Rb2SbCl6 (No. 225) | r2SCAN+rVV10 | ΔH_f: -1.6 eV atom⁻¹
YPd2Si (No. 62) | r2SCAN | G-modulus: 52 GPa | Young's modulus E: 139 GPa